At the PBEsol level, AlVC2 (space group P3m1) shows a lattice constant a of 3.397 Å, a lattice constant c of 8.366 Å, a density of 4.049 g/cm³, a mean distance to the nearest neighbour of 1.973 Å, a shortest distance from V to its first shell of neighbours of 1.966 Å and a longest distance from V to its first shell of neighbours of 2.037 Å. According to PBE+D3(BJ), NbW2MoSe8 (space group Pmm2) (-3% uniaxial strain along [001]) has a lattice constant a of 3.342 Å, a lattice constant b of 12.69 Å, a lattice constant c of 5.575 Å, a density of 8.347 g/cm³, a mean distance to the nearest neighbour of 2.524 Å and a shortest distance from Se to its first shell of neighbours of 2.515 Å.